{"formula": "gaseous TeMe(SiH3)", "case": "name: methyl(silyl)tellurium", "xc": "ωB97X-D3(BJ)", "Te partial atomic charge (Hirshfeld) [e]": -0.01, "Hirshfeld partial charge on the methyl (Me) ligand [e]": -0.01, "Hirshfeld charge on SiH3 [e]": 0.02}
{"formula": "gaseous Te(iPr)⁺", "case": "triplet, cation of: isopropyltellurium", "xc": "ωB97X-D3(BJ)", "Te partial atomic charge (Hirshfeld) [e]": 0.75, "net Hirshfeld charge on the isopropyl fragment [e]": 0.25, "Hirshfeld spin population on the Te atom": 1.86, "Hirshfeld spin population on the isopropyl ligand": 0.14}
{"formula": "gaseous TeBr4", "case": "name: tellurium tetrabromide", "xc": "ωB97X-D3(BJ)", "Te partial atomic charge (Hirshfeld) [e]": 0.54, "minimum Hirshfeld charge on a single Br atom [e]": -0.25, "highest Hirshfeld charge on any Br atom [e]": -0.02}
{"formula": "gaseous TeF6", "case": "name: tellurium hexafluoride", "xc": "ωB97X-D3(BJ)", "Te partial atomic charge (Hirshfeld) [e]": 0.93, "partial charge per F atom (Hirshfeld) [e]": -0.15}
{"formula": "gaseous TeOCl⁻", "case": "singlet, anion of: chlorooxotellurium", "xc": "ωB97X-D3(BJ)", "remark": "a ground state's spin is unsure", "Te partial atomic charge (Hirshfeld) [e]": -0.06, "O partial atomic charge (Hirshfeld) [e]": -0.56, "Cl partial atomic charge (Hirshfeld) [e]": -0.39}
{"formula": "gaseous TeOBr2", "case": "name: dibromooxotellurium", "xc": "ωB97X-D3(BJ)", "Te partial atomic charge (Hirshfeld) [e]": 0.61, "O partial atomic charge (Hirshfeld) [e]": -0.40, "partial charge per Br atom (Hirshfeld) [e]": -0.11}
{"formula": "gaseous TeH(OSiMe3)⁻", "case": "doublet, anion of: hydrido(trimethylsiloxo)tellurium", "xc": "ωB97X-D3(BJ)", "Te partial atomic charge (Hirshfeld) [e]": -0.26, "Hirshfeld net atomic charge of the lone H substituent at the central Te [e]": -0.03, "Hirshfeld charge on the trimethylsiloxo ligand [e]": -0.71, "Hirshfeld spin population on the Te atom": 0.73, "Hirshfeld spin population on the terminal H atom bonded to the central Te": 0.01, "Hirshfeld spin population on the trimethylsiloxo ligand": 0.26}
{"formula": "gaseous TeI4⁺", "case": "doublet, rearranged, cation of: tellurium tetraiodide", "xc": "ωB97X-D3(BJ)", "Te partial atomic charge (Hirshfeld) [e]": 0.40, "minimum Hirshfeld charge on a single I atom [e]": 0.14, "highest Hirshfeld charge on any I atom [e]": 0.16, "Hirshfeld spin population on the Te atom": 0.60, "minimum I atomic spin population (Hirshfeld)": 0.04, "max. Hirshfeld spin on any one I atom": 0.16}
{"formula": "gaseous TeH(SiH3)⁺", "case": "doublet, cation of: hydrido(silyl)tellurium", "xc": "ωB97X-D3(BJ)", "Te partial atomic charge (Hirshfeld) [e]": 0.58, "Hirshfeld net atomic charge of the lone H substituent at the central Te [e]": 0.08, "Hirshfeld charge on SiH3 [e]": 0.34, "Hirshfeld spin population on the Te atom": 0.93, "Hirshfeld spin population on the terminal H atom bonded to the central Te": 0.01, "spin population on the SiH3 fragment from Hirshfeld analysis": 0.06}
{"formula": "gaseous TeO(OH)2", "case": "name: dihydroxooxotellurium", "xc": "ωB97X-D3(BJ)", "Te partial atomic charge (Hirshfeld) [e]": 0.74, "Hirshfeld net atomic charge of the lone O substituent at the central Te [e]": -0.46, "Hirshfeld charge per hydroxo ligand [e]": -0.14}
{"formula": "gaseous TeBr2", "case": "name: tellurium dibromide", "xc": "ωB97X-D3(BJ)", "Te partial atomic charge (Hirshfeld) [e]": 0.20, "partial charge per Br atom (Hirshfeld) [e]": -0.10}
{"formula": "gaseous Te(tBu)⁺", "case": "triplet, cation of: (tert-butyl)tellurium", "xc": "ωB97X-D3(BJ)", "Te partial atomic charge (Hirshfeld) [e]": 0.70, "total Hirshfeld charge of the C(CH₃)₃ moiety [e]": 0.29, "Hirshfeld spin population on the Te atom": 1.87, "Hirshfeld spin population on the tert-butyl ligand": 0.13}
{"formula": "gaseous TeHF", "case": "name: fluorohydridotellurium", "xc": "ωB97X-D3(BJ)", "Te partial atomic charge (Hirshfeld) [e]": 0.22, "H partial atomic charge (Hirshfeld) [e]": 0.01, "F partial atomic charge (Hirshfeld) [e]": -0.23}